First-principles data

compound	system	functional	Voronoi atomic spin population ρ [electrons]	s-orbital spin population in the atom's PAW sphere [electrons]	p-projected spin magnetization within the atom's PAW sphere [electrons]	Nd↑ − Nd↓ in the atom's PAW sphere [electrons]
4H-carborundum	N-Mg pair (N_C–Mg_Si), 4H polytype, charge 0, spin 1/2, on the hexagonal site of C and the quasi-cubic site of Si, about C1 symmetry, nucleus: Si with 4 C at 1.85 to 1.89 Å, 1.85 Å from the atom with the most spin	HSE	0.000	-0.003	-0.007	0.009